single Cd atom on freestanding graphene with a V3 defect, TS for passing through the sheet by r2SCAN+rVV10 => vertical distance from the sheet midplane 1.05 Å, Bader charge on the Cd atom 0.91 e, Hirshfeld spin moment of Cd 0.00 μB, total spin moment of the cell 0 μB, distance of closest approach between Cd and C atoms 2.09 Å, deformation energy, E_def, of the 2D sheet 0.87 eV
single nickel atom on free-standing graphene with a V6 hexavacancy (one ring), at its landing site by r2SCAN+rVV10 (remark: this method missed its lab check) => vertical distance from the sheet midplane 0.00 Å
one Hf atom on free-standing graphene with a single C vacancy whose 3 rim atoms are replaced by N, where it lands by r2SCAN+rVV10 (remark: this method missed its lab check) => vertical distance from the sheet midplane 1.48 Å
lone lithium atom on a free-standing one-layer 1T-TiS2 membrane with two S vacancies, one in each face and as near each other as possible, at its landing site by r2SCAN+rVV10 (remark: this method missed its lab check) => vertical distance from the sheet midplane 2.74 Å
single Ir atom on freestanding graphene containing a 21.8° tilt grain boundary composed of 5-7 rings, at its landing site by r2SCAN+rVV10 (remark: this method missed its lab check) => vertical distance from the sheet midplane 1.84 Å
Al single atom + 2 V_Se2 (adjacent columns) in free-standing 1H-WSe2 monolayer, TS for passing through the sheet by r2SCAN+rVV10 => vertical distance from the sheet midplane 0.96 Å, Bader charge on the Al atom 1.49 e, Hirshfeld spin moment of Al 0.05 μB, total spin moment of the cell 1 μB, distance of closest approach between Al and W atoms 2.47 Å, distance of closest approach between Al and Se atoms 2.49 Å
one Ne atom on free-standing monolayer h-BN with a divacancy, in its well within the opening by r2SCAN+rVV10 => distance d from the membrane midplane 2.77 Å, in-plane radial distance r from the defect center 0.19 Å, Ne Bader charge -0.01 e, distance from the guest Ne to the nearest B atom in the sheet 3.30 Å, distance from the guest Ne to the nearest N atom in the sheet 3.22 Å, guest-induced pore widening (mean lateral shift of the nearest atoms away from the guest) 0.00 Å
single V adatom on suspended graphene containing a divacancy with its 4 edge atoms alternately replaced by N and O, TS for passing through the sheet by r2SCAN+rVV10 => vertical distance from the sheet midplane 0.00 Å, Bader charge on the V atom 1.36 e, Hirshfeld spin moment of V 2.73 μB, total spin moment of the cell 3 μB, distance of closest approach between V and N atoms 1.93 Å, distance of closest approach between V and O atoms 1.97 Å
single Co atom on a pristine 2D GaS sheet, one monolayer thick and freestanding, TS for passing through the sheet by r2SCAN+rVV10 => vertical distance from the sheet midplane 1.12 Å, Bader charge on the Co atom 0.20 e, Hirshfeld spin moment of Co 1.05 μB, total spin moment of the cell 1 μB, distance of closest approach between Co and Ga atoms 2.23 Å, distance of closest approach between Co and S atoms 2.39 Å
Ag single atom + 2 V_S2 (adjacent columns) in free-standing 1H-MoS2 monolayer, at its landing site by r2SCAN+rVV10 (remark: this method missed its lab check) => vertical distance from the sheet midplane 2.19 Å
one Ta atom on free-standing monolayer h-BN with a six-atom hole (one ring) whose 6 rim atoms each carry one H, where it lands by r2SCAN+rVV10 (remark: this method missed its lab check) => vertical distance from the sheet midplane 1.26 Å
single Au atom on suspended h-BN monolayer with a tetravacancy centred on one N whose 6 edge atoms are substituted by O, TS for passing through the sheet by r2SCAN+rVV10 => vertical distance from the sheet midplane 0.02 Å, Bader charge on the Au atom 0.01 e, Hirshfeld spin moment of Au 0.65 μB, total spin moment of the cell 1 μB, distance of closest approach between Au and O atoms 2.61 Å, distance of closest approach between Au and B atoms 2.96 Å
one Nb atom on a free-standing pristine MoSe2 monolayer with the trigonal prismatic 1H structure, TS for passing through the sheet by r2SCAN+rVV10 => vertical distance from the sheet midplane 2.43 Å, Bader charge on the Nb atom 1.08 e, Hirshfeld spin moment of Nb 0.42 μB, total spin moment of the cell 1 μB, distance of closest approach between Nb and Se atoms 2.38 Å, distance of closest approach between Nb and Mo atoms 2.56 Å
Y adatom on a free-standing 1H-MoTe2 monolayer with a V_Te2 column vacancy (top and bottom Te of the same column missing), TS for passing through the sheet by r2SCAN+rVV10 => vertical distance from the sheet midplane 1.81 Å, Bader charge on the Y atom 1.59 e, Hirshfeld spin moment of Y 0.23 μB, total spin moment of the cell 1 μB, distance of closest approach between Y and Mo atoms 2.91 Å, distance of closest approach between Y and Te atoms 3.07 Å
one Mo atom on free-standing monolayer 1H-MoS2 with O in place of both S atoms of one column, where it lands by r2SCAN+rVV10 (remark: this method missed its lab check) => vertical distance from the sheet midplane 2.43 Å
single Ar atom on freestanding pristine 1L h-BN, permeation TS by r2SCAN+rVV10 (remark: bonds of the sheet break open) => distance d from the membrane midplane 0.39 Å, Ar Bader charge -0.03 e, distance from the guest Ar to the nearest B atom in the sheet 1.87 Å, guest-induced pore widening (mean lateral shift of the nearest atoms away from the guest) 0.31 Å, largest shift in position of a sheet atom 2.80 Å, membrane deformation energy 11.86 eV
single Au atom on freestanding graphene with a V3 defect, at the minimum-energy position by r2SCAN+rVV10 => vertical distance from the sheet midplane 0.08 Å, Bader charge on the Au atom 0.56 e, Hirshfeld spin moment of Au 0.03 μB, total spin moment of the cell 1 μB, distance of closest approach between Au and C atoms 1.94 Å
free-standing h-BN monolayer with one B vacancy and one Pd adatom, at 4% biaxial tensile strain, TS for passing through the sheet by r2SCAN+rVV10 => vertical distance from the sheet midplane 0.00 Å, Bader charge on the Pd atom 0.81 e, Hirshfeld spin moment of Pd 0.43 μB, total spin moment of the cell 1 μB, distance of closest approach between Pd and N atoms 1.88 Å, deformation energy, E_def, of the 2D sheet 0.58 eV
one F atom on free-standing monolayer h-BN with a divacancy, landing-site geometry by r2SCAN+rVV10 (remark: bonds of the sheet break open) => distance d from the membrane midplane 0.03 Å, F Bader charge -0.87 e, magnetic moment in the PAW sphere of F 0.00 μB, distance from the guest F to the nearest B atom in the sheet 1.49 Å, largest shift in position of a sheet atom 0.36 Å, M_tot (spin) 1 μB
one antimony atom on an unsupported, defect-free monolayer of 1T-ZrS2, TS for passing through the sheet by r2SCAN+rVV10 => vertical distance from the sheet midplane 0.66 Å, Bader charge on the Sb atom 0.28 e, Hirshfeld spin moment of Sb 0.18 μB, total spin moment of the cell 1 μB, distance of closest approach between Sb and S atoms 2.45 Å, distance of closest approach between Sb and Zr atoms 2.73 Å
one Ta atom on free-standing monolayer 1H-MoS2 with Re in place of one Mo, at the transition state for passing through by r2SCAN+rVV10 => vertical distance from the sheet midplane 0.71 Å, Bader charge on the Ta atom 1.62 e, Hirshfeld spin moment of Ta 0.00 μB, total spin moment of the cell 0 μB, distance of closest approach between Ta and S atoms 2.31 Å, distance of closest approach between Ta and Re atoms 2.52 Å
single Pd adatom on free-standing pristine graphene under 6% biaxial tensile strain, TS for passing through the sheet by r2SCAN+rVV10 => vertical distance from the sheet midplane 0.79 Å, Bader charge on the Pd atom 0.48 e, Hirshfeld spin moment of Pd 0.00 μB, total spin moment of the cell 0 μB, distance of closest approach between Pd and C atoms 1.91 Å, deformation energy, E_def, of the 2D sheet 8.78 eV
lone platinum atom on a free-standing one-layer 1T-SnS2 membrane with two S vacancies, one in each face and as near each other as possible, at its landing site by r2SCAN+rVV10 (remark: this method missed its lab check) => vertical distance from the sheet midplane 0.63 Å
one Li atom on free-standing graphene with a six-atom hole (one ring), where it lands by r2SCAN+rVV10 (remark: this method missed its lab check) => vertical distance from the sheet midplane 0.00 Å